Simulation summary

Compound & Space group & System & Method & Remark & Result \\
\hline
tetragonal Sc$_{4}$PdAg$_{3}$ & P4/mmm, #123 & neutral scandium vacancy (8-fold site), 32-atom cell, from the pure elements & PET-OMat-S (machine-learned potential) & - & formation energy E$_{f}$ 1.68 eV \\
tetragonal BaRhIrSn$_{2}$ (100) & P4/nmm, #129 & 4.6 Å film & r2SCAN+SOC & - & density of electronic states g(E) within roughly 0.2 eV on either side of the Fermi level 0.591 states/eV per atom \\
tetragonal Mg$_{5}$Zn$_{4}$Al$_{4}$ (101) & I4/m, #87 & 3.8 Å film & DFT (LDA) & doubtful & density of electronic states g(E) within roughly 0.2 eV on either side of the Fermi level 0.521 states/eV per atom \\
InGa7Te3Se5 & P3m1 & neutral Te vacancy (site 3 of 3), 48-atom cell & PBEsol+D3(BJ) & - & calculated largest gap near E$_{F}$ 0.427 eV; calculated gap between the highest occupied and lowest unoccupied levels 0.427 eV \\
cubic TiRh$_{3}$ & Pm$\bar{3}$m, #221 & ruthenium-on-titanium substitution, 1 in 8 & DFT-r2SCAN & - & a 3.822 Å; ⟨d$_{NN}$⟩ (dopant site, 12-fold coordination) 2.676 Å; change in cell volume per atom -0.215 % \\
tetragonal Zr$_{2}$MoAu & P4/mmm, #123 & - & HSE03+SOC & - & calculated energy band gap 0.00 eV \\
M-type LuTaO$_{4}$ & C2/c, #15 & chromium-on-lutetium substitution, 1 in 4 & DFT-r2SCAN & - & substitution energy E$_{sub}$ 5.58 eV \\
orthorhombic SrCaIr$_{2}$In$_{8}$ & Pmm2, #25 & - & vdW-DF2 & - & ΔE$_{f}$ -0.28 eV atom⁻¹ \\
cubic Mg$_{3}$Ga & Pm$\bar{3}$m, #221 & - & r2SCAN+SOC & - & density of electronic states g(E) within roughly 0.2 eV on either side of the Fermi level 0.360 states/eV per atom; average Fermi velocity 10.40 10⁵ m/s \\
tetragonal NbV$_{2}$Mo & P4/mmm, #123 & - & PET-OMAD-S (machine-learned potential) & without LO-TO splitting & highest optical phonon frequency at Γ 284 cm⁻¹ \\
Pd$_{5}$Sn & - & film, in (110) orientation,, about 9 Å thick ({111} on the underlying cubic axes), with Pt for the outermost Pd & HSEsol & - & calculated energy band gap 0.00 eV \\
trigonal Pt$_{3}$GeBi$_{5}$ (10$\bar{1}$0) & P31m, #157 & 11.4 Å film & DFT-r2SCAN & - & γ$_{surf}$ 0.62 J/m² \\
TiNi2 & P63/mmc & Al substituting for Ni (site 1 of 2), 1 in 24 & DFT-PBEsol & - & substitution energy E$_{sub}$ -0.76 eV \\
tetragonal CuZn$_{2}$GaTe$_{4}$ & I$\bar{4}$2m, #121 & bromine-on-tellurium substitution, 1 in 16 & r2SCAN+D3(BJ)+SOC & doubtful: it includes the strain energy of another functional's geometry & substitution energy E$_{sub}$ 0.64 eV \\
tetragonal La$_{8}$SiSb$_{5}$ & I$\bar{4}$, #82 & neutral lanthanum vacancy (3-fold site), 28-atom cell & TM & - & density of electronic states g(E) within roughly 0.4 eV on either side of the Fermi level 0.803 states/eV per atom \\
Y6RuRh5 & Cmmm & (010) surface, 21.5 Å film & r2SCAN+SOC & doubtful: it includes the strain energy of another functional's geometry & γ$_{surf}$ 1.46 J/m² \\
perovskite-type CdGeO$_{3}$ & - & bismuth-on-germanium substitution, 1 in 8 & DFT-PBEsol & - & net spin magnetic moment per cell 0.922 μ_B; max. atomic spin moment m$_{s}$ 0.124 μ_B \\
La3BiSe2 & P-3m1 & (10-10) surface, 15.2 Å film & DFT (LDA) & - & density of electronic states g(E) within roughly 0.2 eV on either side of the Fermi level 0.551 states/eV per atom \\
triclinic MoNCl$_{3}$ & P$\bar{1}$, #2 & two-dimensional crystal, 2 layers & vdW-DF2 & - & ionization potential 7.81 eV \\
orthorhombic IrNi$_{6}$Ag$_{5}$ & Immm, #71 & - & PET-OMat-S (machine-learned potential) & - & ΔE$_{f}$ 0.26 eV atom⁻¹ \\
monoclinic Au$_{2}$Cu$_{8}$Ge (100) & C2/m, #12 & 12.6 Å film & DFT-HSE06 & - & calculated energy band gap 0.00 eV \\
tetragonal Ba$_{4}$ZnIn$_{2}$ & I4/mmm, #139 & magnesium-on-zinc substitution, 1 in 4 & DFT-PBEsol & - & density of electronic states g(E) within roughly 0.4 eV on either side of the Fermi level 0.929 states/eV per atom \\
monoclinic Ni$_{3}$Ag$_{6}$Sb$_{2}$ & C2/m, #12 & - & DFT-PBEsol & - & mean Sb–neighbor distance (12 nearest neighbors) 2.841 Å \\
monoclinic Ga$_{6}$PAs$_{2}$Sb$_{3}$ & Cm, #8 & neutral phosphorus on the antimony site (site 1 of 3), 36-atom cell & r2SCAN50 & - & calculated largest gap near E$_{F}$ 3.159 eV; calculated gap between the highest occupied and lowest unoccupied levels 3.159 eV \\